transition-state theory on HSE06-D3(BJ)//r²SCAN+rVV10 gives the reaction C2H5S* + H* → EtSH at a full inhibitor layer of ethanethiol (bound by EtSH + OH* → C2H5S* + H2O; 3.3 per nm²) on amorphous HfO2 with 6.7 OH per 100 Å² of surface (in-plane cell area 1.19 nm²) (remark: r2SCAN+rVV10 missed its lab check on layers' densities and losses; one patch of a glass that a learned potential made; the reference surface relaxed to a lower form) a Arrhenius activation energy of the forward reaction (250 °C) of 0.80 eV, a log10 of the rate constant of the forward reaction in s⁻¹ (250 °C) of 4.9, a log10 of the reverse rate constant in s⁻¹ (250 °C) of 12.4, a Arrhenius activation energy of desorption of the gaseous product (250 °C) of 1.52 eV and a log10 of the rate constant of desorption of the gaseous product in s⁻¹ (250 °C) of 2.7.
transition-state theory on HSE06-D3(BJ)//r²SCAN+rVV10 predicts that the reaction CHO2* + H* → HCOOH at a full inhibitor layer of HCOOH (bound by HCOOH + OH* → CHO2* + H2O; 4.5 per nm²) on amorphous Al2O3 with 7.2 OH per 100 Å² of surface (in-plane cell area 1.11 nm²) (remark: r2SCAN+rVV10 missed its lab check on layers' densities and losses; one patch of a glass that a learned potential made; other bonds change too; the slab has a lower form) has a Arrhenius activation energy of the forward reaction (250 °C) of 1.06 eV, a log10 of the rate constant of the forward reaction in s⁻¹ (250 °C) of 3.2, a log10 of the reverse rate constant in s⁻¹ (250 °C) of 12.2, a Arrhenius activation energy of desorption of the gaseous product (250 °C) of 0.40 eV and a log10 of the rate constant of desorption of the gaseous product in s⁻¹ (250 °C) of 12.7.